At the DFT (PBE) level, rhombohedral Sb in R-3m shows a unit cell dimension a of 4.377 Å, a lattice parameter c of 11.49 Å, a density of 6.363 g/cm³, an avg. NN distance rNN of 2.954 Å, a minimum first-shell coordination distance d_min of Sb of 2.954 Å and a maximum first-shell bond length around antimony of 3.417 Å. Experiment gives Sb (R-3m) a = 4.3, c = 11.24 Å (A7, hexagonal axes) and a density of 6.684 g/cm³ (hexagonal, 298 K).
According to DFT-LDA, a sheet of ZrSeTe (fixed MoSeTe cell) has a density of states within about 0.2 eV of the Fermi energy of 0.486 states/eV per atom.